First-principles data

Formula  System  Functional  Remark  Result
the reaction SiHOC(CH3)(CHC(CH3)(O))* → acac* + SiH* on Si-terminated NiSi2(111)  acac: acetylacetonate  harmonic transition-state theory on rev-vdW-DF2  this method missed its lab check on barriers  200 °C forward rate constant, log10(k/s⁻¹) 0.0; 300 °C forward rate constant, log10(k/s⁻¹) 2.4; 400 °C forward rate constant, log10(k/s⁻¹) 4.2; log10 of the reverse rate constant in s⁻¹ at 300 °C, per site at unit coverages 6.3
*SiHF3 → *SiF3 + *H over Ir(211)  -  harmonic transition-state theory on r2SCAN+rVV10//rev-vdW-DF2  the same calculation in rev-vdW-DF2 missed its lab check on barriers; it probably has a faster way to split; DFT didn't follow the whole path  200 °C forward rate constant, log10(k/s⁻¹) 6.3; 300 °C forward rate constant, log10(k/s⁻¹) 7.3; 400 °C forward rate constant, log10(k/s⁻¹) 7.9; log10 of the reverse rate constant in s⁻¹ at 300 °C, per site at unit coverages -10.7; base-10 logarithm of the reactive sticking coefficient at 300 °C -4.6
conversion of adsorbed CH3C(O)CC(CH)O and adsorbed oxygen into adsorbed CH2C(O)CC(CH)O and adsorbed OH on Mo(110)  -  harmonic transition-state theory on r2SCAN+rVV10//rev-vdW-DF2  the same calculation in rev-vdW-DF2 missed its lab check on barriers  log10 of the forward rate constant in s⁻¹ at 200 °C, per site at unit coverages -3.9; log10 of the forward rate constant in s⁻¹ at 300 °C, per site at unit coverages -1.0; log10 of the forward rate constant in s⁻¹ at 400 °C, per site at unit coverages 1.0; log10 of the reverse rate constant in s⁻¹ at 300 °C, per site at unit coverages 8.2
*Pt(CH2CHCH2) → *Pt(CH2CHCH) + *H over Pt(111)  -  harmonic transition-state theory on r2SCAN+rVV10//rev-vdW-DF2  the same calculation in rev-vdW-DF2 missed its lab check on barriers; the barrier may be too low, as DFT didn't follow the whole path  200 °C forward rate constant, log10(k/s⁻¹) 7.1; 300 °C forward rate constant, log10(k/s⁻¹) 8.1; 400 °C forward rate constant, log10(k/s⁻¹) 8.8; log10 of the reverse rate constant in s⁻¹ at 300 °C, per site at unit coverages 7.8